{"compound": "Sn6PdBa2(10-10) slab", "space_group": "P-3m1", "system": "11.9 Å film", "method": "HSE06", "computed VBM–CBM gap [eV]": 0.0}
{"compound": "CuAgCa4N2(010) slab", "space_group": "Amm2", "system": "5.3 Å film", "method": "HISS", "computed VBM–CBM gap [eV]": 0.0}